Ca3Au4Ge2 (C2/m) was studied in r2SCAN, where its mean Bader basin volume (Ca) equals 13.6 Å³, its mean Bader basin volume (Au) equals 28.2 Å³ and its mean Bader basin volume (Ge) equals 21.2 Å³.
rhombohedral NiSi64 (R-3m) was studied in r2SCAN, where its electron mass (in the ab plane) equals 0.42 m_e and its electron mass (along c) equals 0.34 m_e.
orthorhombic Mg6Bi3Sb (Cmc21) was studied in r2SCAN+rVV10 shifted to the HSE06 gap, where its calculated onset above band gap equals 0.21 eV, its onset of direct absorption at 10 per μm equals 1.85 eV, its direct absorption at 589 nm equals 19 per μm and its efficiency of an ideal solar cell 0.5 μm thick by direct absorption equals 22.9 %.
Within r2SCAN, tetragonal Ag2CuSiSe4 (I-4) is found to have a field gradient's asymmetry (Se) of 0.11.
Within r2SCAN, Ca2Pt6ZnB (R-3m) is found to have a permittivity at 633 nm (ε1) of 0.74 and a permittivity at 633 nm (ε2) of 20.
trigonal BaCeZn2Si2 (P-3m1) was studied in r2SCAN, where its electrons per atom (filled shells, Ba 5p) equals 6.0, its band centre from the Fermi level (filled shells, Ba 5p) equals -13.87 eV, its electrons per atom (filled shells, Ce 5d) equals 2.4, its band centre from the Fermi level (filled shells, Ce 5d) equals -2.39 eV, its electrons per atom (filled shells, Ce 4f) equals 1.1 and its band centre from the Fermi level (filled shells, Ce 4f) equals -0.39 eV.
Within r2SCAN, orthorhombic LaBiAl2O6 (Imm2) is found to have an electron density of states mass of 0.63 m_e, an effective density of conduction states at 300 K of 1.3e+19 per cm³, a distance to the next conduction band of 1.16 eV, a hole mass of 1.7 m_e, a hole density of states mass of 4.5 m_e and an effective density of valence states at 300 K of 2.4e+20 per cm³.
Within r2SCAN, tetragonal Ca2LaSnO (P4/mmm) is found to have a volume of 23.8 Å³/atom.
Within r2SCAN+rVV10, monoclinic La6PdSe5 (C2/m) (remark: metallic, and in good metals electrons carry most of the heat) is found to have a bulk over shear modulus of 2.22, a longitudinal sound speed of 4.20 km/s, a transverse sound speed of 2.23 km/s, a mean sound speed of 2.49 km/s, a Debye temperature of 244 K and a minimum lattice thermal conductivity of 0.52 W/(m K).
Within r2SCAN+rVV10, RbLiPdCl6 (P312) is found to have a hole mass (in the ab plane) of 7.6 m_e and a hole mass (along c) of 8.7 m_e.
triclinic CsTlCo2Br8 (P-1) was studied in r2SCAN+U+rVV10 shifted to the HSE06 gap, where its refractive index at 589 nm (at 35° from b) equals 2.05, its refractive index at 589 nm (at 20° from a) equals 2.15 and its refractive index at 589 nm (at 52° from c) equals 2.40.
Within r2SCAN+rVV10, monoclinic La4AuAsSe2 (P2/m) is found to have an elastic constant (C11) of 103 GPa, an elastic constant (C12) of 45.3 GPa, an elastic constant (C13) of 57.3 GPa, an elastic constant (C22) of 108 GPa, an elastic constant (C23) of 57.0 GPa and an elastic constant (C33) of 96.1 GPa.
Within r2SCAN, cubic Er4PdGa12 (Im-3m) is found to have a unscreened plasma energy of free electrons of 3.66 eV, a lowest plasmon of 14.51 eV, a plasmonic quality −ε1/ε2 at 633 nm of 0.20, a sunlight absorbed by an opaque piece of 33 %, a daylight through a 10 nm film of 15 % and a mean interband ε2 from 800 to 2500 nm of 62.
monoclinic Ca4PtBi (C2/c) was studied in r2SCAN, where its mean interband ε2 from 800 to 2500 nm equals 21.
Within r2SCAN, rhombohedral TiMn4Co10Ga5 (R-3m) is found to have a mean Bader basin volume (Ti) of 8.9 Å³, a mean Bader basin volume (Mn) of 10.4 Å³, a mean Bader basin volume (Co) of 12.3 Å³ and a mean Bader basin volume (Ga) of 11.9 Å³.
Within r2SCAN, Mg2ZrCu (P4mm) is found to have a site moments (Zr) of 0.43 μB and a site moments (Cu) of 0.05 μB.
Li4FeSnO6 (C2) was studied in r2SCAN+U, where its nearest neighbours (Fe–O) equals 1.86 Å, its nearest neighbours (Li–O) equals 2.03 Å and its nearest neighbours (Sn–O) equals 2.04 Å.
Within r2SCAN, tetragonal BeCdGe2As4 (I-4) is found to have a gap slope with pressure of 21.8 meV/GPa, a calculated gap slope with log volume of -1.48 eV, a calculated least direct gap slope with log volume of -4.44 eV and a hydrostatic bulk modulus of 68.1 GPa.
hexagonal ScZr2Zn6 (P6/mmm) was studied in r2SCAN, where its volume equals 17.0 Å³/atom.
SrSnSb (P4/nmm) was studied in r2SCAN+rVV10, where its band centre from the Fermi level (filled shells, Sb 5p) equals -1.75 eV.
Within r2SCAN+U, spinel zinc cobaltite is found to have an elastic constant (C11) of 320 GPa, an elastic constant (C12) of 184 GPa and an elastic constant (C44) of 117 GPa.
Within r2SCAN shifted to the HSE06 gap, monoclinic CsRbTlF3 (P21/m) is found to have a refractive index at long wavelengths of 1.67, an electronic permittivity of 2.78, a refractive index at 589 nm of 1.70, a birefringence at long wavelengths of 0.046, a birefringence at 589 nm of 0.059 and a Abbe number of 25.
Within r2SCAN+rVV10, monoclinic RhTeI (P21/m) is found to have an electron mass within layers of 0.35 m_e, an electron density of states mass of 0.73 m_e, an effective density of conduction states at 300 K of 1.6e+19 per cm³, a distance to the next conduction band of 0.43 eV, a hole mass of 1.0 m_e and a hole mass within layers of 0.87 m_e.
tetragonal La5S8 (I-4) was studied in r2SCAN+rVV10, where its mean Bader charge (La) equals 1.90 e and its mean Bader charge (S) equals -1.19 e.
hexagonal niobium monoarsenide (P63/mmc) was studied in r2SCAN, where its quadrupole coupling size (As) equals 16.7 MHz and its highest NQR line (As) equals 8.37 MHz.
monoclinic Pd2ZrTe3 (P21/m) was studied in r2SCAN+rVV10, where its colour CIELAB (L*) equals 66, its colour CIELAB (a*) equals -3, its colour CIELAB (b*) equals -6 and its colour CIELAB (C*) equals 7.
monoclinic Ca2Ir2InGe3 (Cm) was studied in r2SCAN, where its volume equals 19.7 Å³/atom.
Within r2SCAN, tetragonal Ni9Ga2Sb (P4/mmm) is found to have a mean Bader charge (Ni) of -0.14 e, a mean Bader charge (Ga) of 0.45 e and a mean Bader charge (Sb) of 0.37 e.
monoclinic Au3InGa2 (P21/m) was studied in r2SCAN, where its reflectance (450 nm) equals 71 %, its reflectance (550 nm) equals 71 %, its reflectance (633 nm) equals 73 % and its reflectance (650 nm) equals 73 %.
triclinic C14H17N5OS2Zn (P-1) was studied in r2SCAN+rVV10 shifted to the HSE06 gap, where its refractive index at long wavelengths equals 1.78, its electronic permittivity equals 3.18, its refractive index at 589 nm equals 1.84, its birefringence at long wavelengths equals 0.125, its birefringence at 589 nm equals 0.154 and its Abbe number equals 16.
rhombohedral Hf3Fe8Zn (R3m) was studied in r2SCAN, where its mean Bader basin volume (Hf) equals 14.1 Å³, its mean Bader basin volume (Fe) equals 13.9 Å³ and its mean Bader basin volume (Zn) equals 14.4 Å³.
trigonal KCeCu2P2 (P-3m1) was studied in r2SCAN, where its interband ε2 (3 eV) equals 9.3 and its interband ε2 (5 eV) equals 5.9.